Within vdW-DF-C09, the (001) surface of monoclinic Zn2Pt2Ti (space group C2/m) (13.3 Å slab) (remark: doubtful: it includes the strain energy of another functional's geometry) is found to have a surface energy γ of 2.02 J/m^2.

The (100) surface of AlB2PAs2 (space group Imm2) (5.3 Å film) was studied in SCAN (remark: doubtful: it includes the strain energy of another functional's geometry), where its surface energy γ equals 1.20 J/m^2.

Within HSE06, the (001) surface of Mg5In2Sn2 (space group C2/m) (6.2 Å film) (remark: doubtful: it includes the strain energy of another functional's geometry) is found to have a surface energy γ of 0.58 J/m^2.

Within PET-OMat-S (machine-learned potential), the (111) surface of cubic In2La6N (space group Fm-3m) (17.5 Å slab) is found to have a surface energy γ of 0.54 J/m^2.

The (11-20) surface of HfZrCS (space group R3m) (10.1 Å film) was studied in HISS (remark: doubtful: it includes the strain energy of another functional's geometry), where its surface energy γ equals 2.58 J/m^2.

The (100) surface of orthorhombic SrBaSi (space group Pnma) (4.2 Å slab) was studied in r²SCAN+SOC (remark: doubtful: it includes the strain energy of another functional's geometry), where its surface energy γ equals 0.50 J/m^2.

Within HISS, the (100) surface of tetragonal SnTiZr (space group I4/mmm) (4.0 Å slab) (remark: doubtful: it includes the strain energy of another functional's geometry) is found to have a surface energy γ of 1.91 J/m^2.

The (10-10) surface of hexagonal Sn5NiY3 (space group P-62m) (19.9 Å slab) was studied in r²SCAN+rVV10, where its surface energy γ equals 0.68 J/m^2.

Within HSE12s, the (100) surface of LaPdGe2Si (space group I4mm) (8.9 Å film) (remark: doubtful: it includes the strain energy of another functional's geometry) is found to have a surface energy γ of 0.86 J/m^2.

Within LDA, the (010) surface of HgZn4S2Te3 (space group Cm) (6.2 Å film) (remark: doubtful: it includes the strain energy of another functional's geometry) is found to have a surface energy γ of 0.49 J/m^2.

The (0001) surface of Pd3In (space group P63/mmc) (20.4 Å film) was studied in MACE-MPA-0 (machine-learned potential), where its surface energy γ equals 1.17 J/m^2.

Within PBEsol, the (110) surface of tetragonal AlLiSe2 (space group I-42d) (4.1 Å slab) is found to have a surface energy γ of 0.28 J/m^2.

The (11-20) surface of rhombohedral Al3Ag5 (space group R3m) (5.8 Å slab) was studied in r2SCAN, where its surface energy γ equals 1.00 J/m^2.

The (010) surface of monoclinic Sn3InIr2Ca2 (space group Cm) (10.8 Å slab) was studied in r2SCAN, where its surface energy γ equals 1.17 J/m^2.

Within PBEsol, the (10-10) surface of trigonal Cd6S2Se3Te (space group P31m) (19.3 Å slab) is found to have a surface energy γ of 0.33 J/m^2.

Within r²SCAN+rVV10, the (010) surface of α-IrLi2O3 (4.2 Å slab) is found to have a surface energy γ of 3.05 J/m^2.

The (11-20) surface of rhombohedral Pb3Mg2S3Se2 (space group R3m) (8.1 Å slab) was studied in AM05 (remark: doubtful: it includes the strain energy of another functional's geometry), where its surface energy γ equals 0.43 J/m^2.

Within PBEsol, the (10-10) surface of Zr3RhPd2Al3 (space group P-62m) (18.5 Å film) is found to have a surface energy γ of 2.10 J/m^2.

The (010) surface of orthorhombic TiSi (space group Cmcm) (4.7 Å slab) was studied in PBEsol, where its surface energy γ equals 1.90 J/m^2.

Within SevenNet-l3i5 (machine-learned potential), the (100) surface of orthorhombic Cd2OSe (space group Pnma) (6.0 Å slab) is found to have a surface energy γ of 0.22 J/m^2.

The (111) surface of L12 Fe3Ge (4.2 Å slab) was studied in PBEsol, where its surface energy γ equals 1.89 J/m^2.

The (11-20) surface of hexagonal InCuSc (space group P6_3/mmc) (4.5 Å slab) was studied in BEEF-vdW (remark: doubtful: it includes the strain energy of another functional's geometry), where its surface energy γ equals 1.11 J/m^2.

Within r2SCAN, the (010) surface of orthorhombic Co2Fe3Mn (space group Cmmm) (11.9 Å slab) is found to have a surface energy γ of 2.70 J/m^2.

The (010) surface of orthorhombic AuPt2Ca3 (space group Cmmm) (14.7 Å slab) was studied in PBEsol, where its surface energy γ equals 0.83 J/m^2.